First-principles data

Compound; Space group; System; Method; Average Poisson strain [%]
MgCdW2O8; P2, #3; +1.2% strain applied along the [001] axis; DFT-r2SCAN; -0.406
WSeTe; P63mc; +2% uniaxial strain along [11-20]; PBE+D3(BJ); -0.335
ordered Zn0.5Cd0.5Te; P3m1, #156; -1.5% strain applied along the [11-20] axis; DFT-PBE; 0.436
chalcopyrite ZnGeP2; I-42d, #122; +1.5% strain applied along the [001] axis; DFT-PBEsol; -0.463
HfNbO4; P-4m2, #115; +1.2% strain applied along the [001] axis; DFT-PBEsol; -0.125
PdAuSn2; P-3m1, #164; +1.5% strain applied along the [0001] axis; DFT-PBE; -0.496
Sc2InAlN4; P4/mmm, #123; -1.5% strain applied along the [001] axis; DFT-PBEsol; 0.389
MgLaTl; P-62m; -0.8% uniaxial strain along [11-20]; DFT-PBEsol; 0.212